Calculated properties

Formula & Space group & Method & Net moment [μB/atom] \\
\hline
Ce2RuAl & P63cm & r²SCAN & 0.22 \\
ordered W$_{0.5}$Mo$_{0.5}$Cr & Fm$\bar{3}$m & r²SCAN & 0.07 \\
Cr$_{2}$VW & P4/mmm & r²SCAN & 0.17 \\
Tl2Cu2MnS4 & C2/m & r²SCAN & 0.40 \\